Simulation summary

When Tl2NpF6 [Cmcm] is calculated with r²SCAN shifted to the HSE06 gap, the real part of the refractive index for E ∥ a at 589 nm is 1.77, the b-axis refractive index at 589 nm is 1.77 and the refractive index n<sub>c</sub> at 589 nm is 1.75.
We ran DFT (r2SCAN) on rhombohedral AgPdRh<sub>2</sub>Sc<sub>4</sub> [R-3m] and found that its ε″ (interband, 3 eV) is 7.7 and its ε″ (interband, 5 eV) is 12.
When monoclinic AgAl<sub>2</sub>ITe<sub>3</sub> [Cm] is calculated with r²SCAN+rVV10, the hole mass along the b-axis is 0.27 m_0, the m<sub>h</sub>* (7° from c) is 1.5 m_0 and the valence-band hole effective mass at an angle of 7° to the reciprocal axis a* is 9.7 m_0.
When monoclinic HRe<sub>3</sub>S<sub>4</sub> [C2/m] is calculated with DFT (r2SCAN), the r2SCAN E<sub>g</sub> w/o SOC is 1.38 eV.
When triclinic Sr(OH)Cl·4H<sub>2</sub>O [P-1] is calculated with r²SCAN+rVV10, the average electron effective mass is 0.52 m_0.
When cubic EuH<sub>6</sub>IrLi [F-43m] is calculated with DFT (r2SCAN), the Eu spin moment magnitude (with SOC) is 6.67 μB and the total spin mag. moment incl. SO coupling is 6.98 μB per formula unit.
When monoclinic C<sub>4</sub>Ta<sub>2</sub>TiV [P2/m] is calculated with DFT (r2SCAN), the log-log slope of magnetic moment versus volume is 7.09 and the bulk modulus −V(∂P/∂V) is 285 GPa.
When tetragonal CuMnPd<sub>14</sub> [P4/mmm] is calculated with DFT (r2SCAN), the net spin moment is 0.52 μB per atom.
When Ra2LuNpO6 [Fm-3m] is calculated with DFT (r2SCAN), the density of states effective mass for electrons is 26 m_0, the N<sub>c</sub> at room temperature is 3.3e+21 cm^-3, the spacing of the two lowest conduction bands in the spin channel of the CBM is 0.00 eV, the effective mass of holes is 6.0 m_0, the valence-band density-of-states effective mass is 5.6 m_0 and the 300 K effective density of valence-band states N<sub>V</sub> is 3.3e+20 cm^-3.
When monoclinic Cs<sub>5</sub>IO<sub>6</sub> [C2/m] is calculated with DFT (r2SCAN), the nearest-neighbour I–O distance is 1.91 Å and the nearest-neighbour Cs–O distance is 2.90 Å.
We ran r²SCAN+rVV10 on Ba4BiI3 [P2/c] and found that its n(Ba 5p) per atom summed over filled states is 6.0, its centroid of the occupied Ba 5p PDOS (E<sub>F</sub> = 0) is -15.08 eV, its n(Bi 6s) per atom summed over filled states is 1.8, its centroid of the occupied Bi 6s PDOS (E<sub>F</sub> = 0) is -10.55 eV, its n(Bi 6p) per atom summed over filled states is 5.0 and its centroid of the occupied Bi 6p PDOS (E<sub>F</sub> = 0) is -2.08 eV.
We ran hybrid DFT (HSE06) on Ba3Sb2F [Cmcm] and found that its calculated band-gap energy is 0.00 eV.
We ran DFT (r2SCAN) on tetragonal CoGaV<sub>2</sub> [P4/mmm] and found that its unscreened Drude plasma frequency ħω_p is 3.96 eV, its minimum unscreened plasma energy over polarizations is 3.86 eV, its lowest plasmon energy ħω_pl is 17.67 eV, its absorptance averaged over the solar spectrum in the opaque limit is 40 %, its visible light transmittance of a 10 nm film is 19 % and its width of the hyperbolic frequency range is 0.00 eV.
We ran DFT (r2SCAN) on SrAl2(P2O7)2 [P-1] and found that its average electron effective mass is 0.65 m_0.
When Cs2O2ReS2 [C2/c] is calculated with r²SCAN+rVV10, the average Cs Bader charge is 0.85 e, the average Re Bader charge is 2.04 e, the average O Bader charge is -1.03 e and the average S Bader charge is -0.85 e.
We ran DFT (r2SCAN) on Zr2Pd2SnGe [Pm] and found that its nearest-neighbour Zr–Pd distance is 2.63 Å, its nearest-neighbour Pd–Ge distance is 2.65 Å and its nearest-neighbour Pd–Sn distance is 2.71 Å.
We ran DFT (r2SCAN) on monoclinic CuCm<sub>4</sub>O<sub>7</sub> [C2/m] and found that its ΔE<sub>hull</sub> is 11 meV per atom, its cohesive energy E<sub>c</sub> is 6.28 eV per atom, its crystallographic density D<sub>x</sub> is 11.47 g/cm³, its total magnetization is 0.00 μB per formula unit and its formation energy with SOC is -3.020 eV per atom.
We ran DFT (r2SCAN) on monoclinic NbO<sub>4</sub>Sb [Cm] and found that its ΔE<sub>hull</sub> is 66 meV per atom, its cohesive energy E<sub>c</sub> is 5.63 eV per atom, its crystallographic density D<sub>x</sub> is 5.02 g/cm³ and its formation energy with SOC is -2.230 eV per atom. When NbO4Sb (stibiocolumbite, Pna21) is measured, the density is 5.68 g/cm³.
When tetragonal Ga<sub>3</sub>Mg [I4/mmm] is calculated with DFT (r2SCAN), the unscreened Drude plasma frequency ħω_p is 9.73 eV, the lowest plasmon energy ħω_pl is 13.63 eV, the plasmonic FOM (−Re ε/Im ε) at 633 nm is 1.7, the absorptance averaged over the solar spectrum in the opaque limit is 13 %, the visible light transmittance of a 10 nm film is 8 % and the width of the hyperbolic frequency range is 0.00 eV.
When monoclinic Na<sub>2</sub>S<sub>6</sub>Sc<sub>2</sub>Zr [C2/m] is calculated with DFT (r2SCAN), the n(Sc 3d) per atom summed over filled states is 1.6, the n(Zr 4d) per atom summed over filled states is 2.5, the n(S 3p) per atom summed over filled states is 4.9 and the centre of gravity of the occupied S 3p states with respect to the top of the valence band is -2.03 eV.
When orthorhombic OsSi<sub>2</sub> [Cmce] is calculated with DFT (r2SCAN), the elastic modulus c<sub>44</sub> is 125 GPa, the elastic modulus c<sub>55</sub> is 144 GPa and the elastic modulus c<sub>66</sub> is 152 GPa.
We ran DFT (r2SCAN) on tetragonal NScTi<sub>2</sub>Zn [P4/mmm] and found that its intraband plasma frequency is 3.00 eV, its RMS Fermi velocity is 3.28 ×10⁵ m/s, its product of resistivity and mean free path is 18.6 ×10⁻¹⁶ Ω m², its lowest plasma frequency ω<sub>p</sub> is 2.44 eV, its highest plasma frequency ω<sub>p</sub> in any direction is 3.24 eV and its ρλ along the most favorable axis is 15.5 ×10⁻¹⁶ Ω m².
When triclinic C<sub>13</sub>H<sub>11</sub>FO<sub>4</sub> [P-1] is calculated with r²SCAN+rVV10, the nearest-neighbour C–H distance is 1.08 Å, the nearest-neighbour C–O distance is 1.21 Å, the NN C–C separation is 1.35 Å and the nearest-neighbour C–F distance is 1.35 Å.
We ran r²SCAN+rVV10 on CH8CuN2O5P2 [C2/c] and found that its ΔE<sub>hull</sub> is 246 meV per atom, its cohesive energy E<sub>c</sub> is 4.09 eV per atom and its crystallographic density D<sub>x</sub> is 2.38 g/cm³.